Simulation summary

When Pb substituting for Bi (site 3 of 4) in a sheet of SnGeBi4Se8 (12.5% Pb) is calculated with r²SCAN (remark: doubtful), the vacuum work function is 5.71 eV.
When a sheet of CdHgPCl in R3m (3 layers) is calculated with r2SCAN+D3(BJ) (remark: doubtful: the k-mesh, or the interpolation on it, may be too coarse), the vacuum work function is 4.11 eV.
We ran GGA-PBE on a (010)-oriented surface of titanium monosilicide in Cmmm (12.4 Å film) and found that its vacuum work function is 3.58 eV.
When a (001)-oriented surface of ordered Zr0.5Ti0.5Si2 in C2/m (14.4 Å film) is calculated with r²SCAN, the vacuum work function is 4.25 eV.
We ran r²SCAN on In substituting for Pt in a sheet of PtSe2 (25% In) and found that its vacuum work function is 5.81 eV.
When a thin (10-10)-oriented layer of titanium monosulfide (about 8 Å thick, with Se for the outermost S) is calculated with GGA-PBE, the vacuum work function is 4.03 eV.
When the (110) surface of CsCl-type MgPd in Pm-3m (4.5 Å film) is calculated with GGA-PBEsol, the vacuum work function is 3.61 eV.
In experiments on the (111) surface of W (Im-3m), the work function is 4.46 eV (single crystal, (111) face, field emission). When a (111)-oriented surface of body-centered cubic tungsten (4.6 Å film) is calculated with GGA-PBE, the vacuum work function is 3.98 eV.